Calculated properties

1. Cr2PbK2O8 in #166, neutral vacant oxygen site (site 1 of 2), 26-atom cell, from the pure elements: GGA-PBEsol (remark: doubtful: the cell's symmetry or starting geometry may have kept it from a lower structure) formation energy E_f 4.1 eV